| formula | case | theory | remark | −E_ads, relative to the free atom (positive for stable adsorption) [eV] |
|---|---|---|---|---|
| one Sn adatom on the H-saturated 4H-SiC(0001) surface, a single H on each topmost Si atom | prior to any reaction with the substrate | HSE06+D3(BJ)//r2SCAN+rVV10 | the same calculation in r2SCAN+rVV10 missed its lab check | 0.65 |
| Bi adatom on bare GaAs(110) | prior to any reaction with the substrate | PBEsol | the same calculation in r2SCAN+rVV10 missed its lab check | 2.13 |